Simulation summary

## bare GaAs(110) surface, surface As atom (bonded to 3 Ga, and to Al of the adsorbate; 0.2 Å below the adsorbate-free surface's top heavy atom) beside intact adsorbed AlMe3, areal coverage of 0.74 per square nanometer
r2SCAN ΔSCF on r2SCAN+rVV10 geometries results
remark: its lab check passed, but had no case like this; its calibration, in a metal, may not carry over
As 3d5/2 core-level binding energy (CLBE, from the surface's pre-adsorption vacuum level, aligned to one measured peak): 45.92 eV